Computed values

Compound; Symmetry; Method; Result
CoRh2Te2; Ibam; r²SCAN; largest spin magnetic moment in an atom-centered sphere 1.13 μ_B
Sr3CrTi2O9; C2/m; r²SCAN+U; largest spin magnetic moment in an atom-centered sphere 1.64 μ_B
Sc8Co2Sn; C2/m; r²SCAN; largest spin magnetic moment in an atom-centered sphere 0.82 μ_B
K3AgPu2Se6; C2/m; r²SCAN+rVV10; largest spin magnetic moment in an atom-centered sphere 4.20 μ_B
PdHfF6; R-3; r²SCAN; largest spin magnetic moment in an atom-centered sphere 1.47 μ_B
La3IrO7; Cmcm; r²SCAN; "largest spin magnetic moment in an atom-centered sphere 0.82 μ_B; ΔE (lowest non-altermagnetic order minus lowest altermagnetic order) -2.2 meV per magnetic atom"
FePt6Ga; P4/mmm; r²SCAN; largest spin magnetic moment in an atom-centered sphere 3.64 μ_B
NiCrSe2; P21/c; r²SCAN+rVV10; "largest spin magnetic moment in an atom-centered sphere 3.03 μ_B; ΔE (lowest non-altermagnetic order minus lowest altermagnetic order) -69 meV per magnetic atom"
MnPd14Sb; P4/mmm; r²SCAN; largest spin magnetic moment in an atom-centered sphere 4.23 μ_B
LiAc2TcO6; P21/c; r²SCAN; "largest spin magnetic moment in an atom-centered sphere 1.06 μ_B; ΔE (lowest non-altermagnetic order minus lowest altermagnetic order) -26 meV per magnetic atom"
FeRu3Al4; I4/mmm; r²SCAN; largest spin magnetic moment in an atom-centered sphere 2.52 μ_B
SrMgMn(PO4)2; P-1; r²SCAN+U; largest spin magnetic moment in an atom-centered sphere 4.14 μ_B